Computed values

Within DFT-PBEsol, Fe3Pd2Ni [Imma] (+1.6% biaxial strain in the (001) plane) is found to have a cell volume per atom of 12.6 Å³/atom.
Within DFT-HSE06, Sc6HfZr [Pmm2] (remark: doubtful: it includes the strain energy of another functional's geometry) is found to have an E_form of 0.01 eV per atom.
Within DFT-HSE06, tetragonal HfNbAg [I4mm, #107] (remark: doubtful: it includes the strain energy of another functional's geometry) is found to have an E_form of 0.11 eV per atom.
Within MACE-MPA-0 (machine-learned potential), tetragonal Ba₅Sb₂OSe [P4/mmm, #123] is found to have a Hill shear modulus of 18.69 GPa, a Hill Young's modulus EH of 47.00 GPa, a c11 of 61.53 GPa, a c12 of 16.82 GPa, a c13 of 17.47 GPa and a c33 of 63.92 GPa.
CTe2 [Pbcn] (+2.4% biaxial strain in the (001) plane) was studied in rVV10, where its cell volume per atom equals 34.6 Å³/atom.
monoclinic Ru₂Nb₂C₃ [C2/m, #12] was studied in LDA (VWN), where its density of states N(E) averaged over approximately EF ± 0.2 eV equals 0.378 states/eV per atom.
Within HSE12, tetragonal EuCu₂Ga₂ [P4/nmm, #129] is found to have a computed electronic band gap of 0.00 eV.
Within DFT-HSE06, orthorhombic Ru₃Ni [Imm2, #44] is found to have an E_form of 0.20 eV per atom.